DFT results

HSE06 on r2SCAN geometries run on glassy InGaZnO₄, O atom (bonded to 2 In, 1 Ga and 1 Zn; 3.99 Å from the defect) at interstitial H (charge -1; as a hydroxyl; nearest metals Zn at 2.2 Å, Zn at 2.4 Å, In at 2.8 Å, Ga at 2.9 Å and Zn at 3.1 Å) (remark: such values missed their lab check; a learned potential made the glass; metals trap two of the electrons, and in HSE06 such forms are almost never as stable as charge +1; includes a lasting rearrangement of the glass) finished: nuclear quadrupole coupling constant C_Q of ¹⁷O = -3.08 MHz